Compound; Space group; Method; Result
orthorhombic ZnRu3Nb2; Cmmm, orthorhombic; DFT-r2SCAN; "average Bader volume of Nb 12.5 Å^3; average Bader volume of Ru 17.7 Å^3; average Bader volume of Zn 11.7 Å^3"
trigonal SnYRbCl6; P312, trigonal; r2SCAN+rVV10; "average Bader volume of Rb 29.1 Å^3; average Bader volume of Y 14.0 Å^3; average Bader volume of Sn 22.4 Å^3; average Bader volume of Cl 36.5 Å^3"
rhombohedral IrLa2Ba; R3m, rhombohedral; DFT-r2SCAN; "average Bader volume of Ba 53.6 Å^3; average Bader volume of La 36.3 Å^3; average Bader volume of Ir 37.0 Å^3"
orthorhombic ZnAu2Ag2; Cmc21, orthorhombic; DFT-r2SCAN; "average Bader volume of Ag 16.6 Å^3; average Bader volume of Au 20.3 Å^3; average Bader volume of Zn 12.3 Å^3"
Ag3Te2Se; Immm; DFT-r2SCAN; "average Bader volume of Ag 18.9 Å^3; average Bader volume of Te 29.1 Å^3; average Bader volume of Se 24.9 Å^3"
cubic HgSr; Pm-3m, cubic; DFT-r2SCAN; "average Bader volume of Sr 21.4 Å^3; average Bader volume of Hg 41.1 Å^3"
tetragonal Pd12CrTi3; P4/mmm, tetragonal; DFT-r2SCAN; "average Bader volume of Ti 9.5 Å^3; average Bader volume of Cr 11.2 Å^3; average Bader volume of Pd 16.4 Å^3"
In2S; P31m; r2SCAN+rVV10; "average Bader volume of In 24.2 Å^3; average Bader volume of S 25.7 Å^3"
tetragonal Ga2Ir4MnCr; P4/mmm, tetragonal; DFT-r2SCAN; "average Bader volume of Cr 8.9 Å^3; average Bader volume of Mn 9.2 Å^3; average Bader volume of Ir 18.1 Å^3; average Bader volume of Ga 10.0 Å^3"
SrCa2Se3; P-3m1; r2SCAN+rVV10; "average Bader volume of Sr 19.0 Å^3; average Bader volume of Ca 14.0 Å^3; average Bader volume of Se 38.9 Å^3"
orthorhombic CuRh6Sc5; Immm, orthorhombic; DFT-r2SCAN; "average Bader volume of Sc 9.8 Å^3; average Bader volume of Rh 21.2 Å^3; average Bader volume of Cu 13.2 Å^3"
tetragonal InRh2Zr2; P4/mbm, tetragonal; DFT-r2SCAN; "average Bader volume of Zr 13.8 Å^3; average Bader volume of Rh 21.7 Å^3; average Bader volume of In 22.3 Å^3"
rhombohedral Ac3CeCs3S8; R-3m, rhombohedral; r2SCAN+rVV10; "average Bader volume of Cs 38.9 Å^3; average Bader volume of Ce 18.9 Å^3; average Bader volume of Ac 25.6 Å^3; average Bader volume of S 36.5 Å^3"
brownmillerite barium indate; -; DFT-r2SCAN; "average Bader volume of Ba 23.7 Å^3; average Bader volume of In 14.2 Å^3; average Bader volume of O 15.5 Å^3"
Cu2F3; P-1; r2SCAN+U; "average Bader volume of Cu 11.5 Å^3; average Bader volume of F 13.3 Å^3"
triclinic C26H20B2Br2N4O4; P-1, triclinic; r2SCAN+rVV10; "average Bader volume of C 10.5 Å^3; average Bader volume of H 5.4 Å^3; average Bader volume of B 2.0 Å^3; average Bader volume of O 18.9 Å^3; average Bader volume of N 14.7 Å^3; average Bader volume of Br 36.0 Å^3"